Computed values

crystal & space group & case & method & mean radial shift ⟨Δr⟩ of the defect's first neighbours (negative if inward) [Å] & maximum change in position of a host atom [Å] \\
\hline
ScInGa2Se6 & P-3m1 & neutral Se-site vacancy (next to 1 Ga and 3 In), 40-atom host supercell & GGA-PBE & -0.359 & 1.710 \\
CdInAlO4 & R3m & neutral Al vacancy, 28-atom cell & GGA-PBE & 0.210 & 0.290 \\
SnSi11 & R3 & neutral Si-site vacancy (site 7 of 7), 24-atom host supercell & DFT-LDA & -0.084 & 0.296 \\
clausthalite (lead(II) selenide) & - & neutral antisite Pb on the Se sublattice, 32-atom host supercell & GGA-PBE & 0.096 & 0.096 \\
InAlSb2 & P3m1 & neutral Al-site vacancy, 36-atom host supercell & GGA-PBEsol & -0.377 & 1.131 \\
Li2NiO2 & Immm & neutral Li vacancy, 45-atom cell & r²SCAN & 0.112 & 0.158 \\
B12P6As3BiSb2 & Pm & neutral B-site vacancy (site 4 of 9), 24-atom host supercell & r²SCAN & -0.011 & 0.376 \\
MgZnGe2O6 & Pmc2_1 & neutral Mg-site vacancy, 40-atom host supercell & GGA-PBE & 0.115 & 0.189 \\
Ge3Si7 & C2 & neutral Ge-on-Si antisite (site 3 of 4), 30-atom cell & r²SCAN & 0.038 & 0.038 \\
TiRhCu2Al8 & P422 & neutral Al-site vacancy, 24-atom host supercell & GGA-PBEsol & -0.383 & 2.363 \\
Al3GaO6 & R3 & neutral O-site vacancy (site 1 of 2), 40-atom host supercell & GGA-PBE & -0.067 & 0.545 \\
W2GeSi3 & Cmmm & neutral W-site vacancy (next to 10 Si), 24-atom host supercell & GGA-PBEsol & -0.060 & 0.071 \\
CdHgZn3S5 & Cm & neutral Zn-site vacancy (site 1 of 3), 30-atom host supercell & GGA-PBEsol & -0.037 & 0.287 \\
wurtzite cadmium(II) selenide & P6_3mc & neutral Se-site vacancy, 36-atom host supercell & r²SCAN & -0.398 & 0.936 \\
In2GaAlO6 & P-6m2 & neutral O vacancy (next to 3 Ga), 30-atom cell & GGA-PBEsol & -0.102 & 0.103 \\
HgZnS2 & P3m1 & neutral antisite Zn on the Hg sublattice, 36-atom host supercell & r²SCAN & -0.184 & 0.234 \\
Al6P5As & P3m1 & neutral P-site vacancy (site 2 of 5), 48-atom host supercell & GGA-PBEsol & -0.204 & 0.557 \\
Zr3CN2 & P-3m1 & neutral C-site vacancy, 24-atom host supercell & GGA-PBEsol & 0.066 & 0.066 \\
Sn3SSe5 & P3m1 & neutral S vacancy, 36-atom cell & PBE+D3(BJ) & 0.042 & 0.685 \\
Si3CGe2 & P3m1 & neutral Ge-site vacancy (site 2 of 2), 24-atom host supercell & DFT-LDA & -0.488 & 0.553 \\
Cd3MgS2Se2 & Cmm2 & neutral Cd vacancy (site 2 of 2), 32-atom cell & r²SCAN & -0.079 & 0.110 \\
W3MoN4 & Cm & neutral W-site vacancy (site 3 of 3), 24-atom host supercell & GGA-PBE & 0.065 & 0.093 \\
Cu2As & P4/nmm & neutral As-site vacancy, 24-atom host supercell & GGA-PBEsol & -0.047 & 0.117 \\
CeAl2 (cerium dialuminide) & Fd-3m & neutral antisite Ce on the Al sublattice, 24-atom host supercell & GGA-PBEsol & 0.139 & 0.159 \\